Compound  Symmetry  Theory  Result
WMo3Te2S6  P-6m2  r2SCAN+rVV10  avg. on-site spring constant k of W 397 N/m; avg. on-site spring constant k of Mo 344 N/m; avg. on-site spring constant k of Te 189 N/m; avg. on-site spring constant k of S 201 N/m
SrCa3F8  Pm-3m  r2SCAN  avg. on-site spring constant k of Sr 168 N/m; avg. on-site spring constant k of Ca 129 N/m; avg. on-site spring constant k of F 86 N/m
trigonal Sr₃Mg₂Cu₂As₄  P-3m1, trigonal  r2SCAN  avg. on-site spring constant k of Sr 71 N/m; avg. on-site spring constant k of Mg 96 N/m; avg. on-site spring constant k of Cu 63 N/m; avg. on-site spring constant k of As 108 N/m
triclinic MoF₄ (molybdenum tetrafluoride)  P1, triclinic  r2SCAN+U+rVV10  avg. on-site spring constant k of Mo 565 N/m; avg. on-site spring constant k of F 161 N/m
monoclinic GaTe  C2/m  r2SCAN+rVV10  avg. on-site spring constant k of Ga 131 N/m; avg. on-site spring constant k of Te 108 N/m
tetragonal YPd₂O₄  I4₁/a, tetragonal  r2SCAN  avg. on-site spring constant k of Y 179 N/m; avg. on-site spring constant k of Pd 382 N/m; avg. on-site spring constant k of O 215 N/m
monoclinic Tm₂OS₂  P2₁/c, monoclinic  r2SCAN  avg. on-site spring constant k of Tm 179 N/m; avg. on-site spring constant k of O 185 N/m; avg. on-site spring constant k of S 120 N/m
monoclinic Li₃TaO₄ (lithium orthotantalate)  P2/c, monoclinic  r2SCAN  avg. on-site spring constant k of Li 54 N/m; avg. on-site spring constant k of Ta 597 N/m; avg. on-site spring constant k of O 222 N/m
monoclinic CaY₄S₇  Cm, monoclinic  r2SCAN  avg. on-site spring constant k of Ca 100 N/m; avg. on-site spring constant k of Y 128 N/m; avg. on-site spring constant k of S 106 N/m
tetragonal ZrCuGe₂  P4/nmm, tetragonal  r2SCAN  avg. on-site spring constant k of Zr 163 N/m; avg. on-site spring constant k of Cu 102 N/m; avg. on-site spring constant k of Ge 130 N/m
rhombohedral Sc₂GeSe  R-3m, rhombohedral  r2SCAN  avg. on-site spring constant k of Sc 108 N/m; avg. on-site spring constant k of Ge 142 N/m; avg. on-site spring constant k of Se 100 N/m
monoclinic LiLa₂RuO₆  P2₁/c, monoclinic  r2SCAN  avg. on-site spring constant k of Li 50 N/m; avg. on-site spring constant k of La 168 N/m; avg. on-site spring constant k of Ru 580 N/m; avg. on-site spring constant k of O 170 N/m
rhombohedral In₆AsO₁₂  R-3, rhombohedral  r2SCAN  avg. on-site spring constant k of In 218 N/m; avg. on-site spring constant k of As 314 N/m; avg. on-site spring constant k of O 190 N/m
triclinic Pd₂CrO₆  P-1, triclinic  r2SCAN+rVV10  avg. on-site spring constant k of Pd 597 N/m; avg. on-site spring constant k of Cr 280 N/m; avg. on-site spring constant k of O 224 N/m
monoclinic AuCr₃O₈  C2/m, monoclinic  r2SCAN+U  avg. on-site spring constant k of Au 178 N/m; avg. on-site spring constant k of Cr 723 N/m; avg. on-site spring constant k of O 269 N/m
monoclinic NaCa₂IO₆  P2₁/c, monoclinic  r2SCAN  avg. on-site spring constant k of Na 77 N/m; avg. on-site spring constant k of Ca 123 N/m; avg. on-site spring constant k of I 929 N/m; avg. on-site spring constant k of O 219 N/m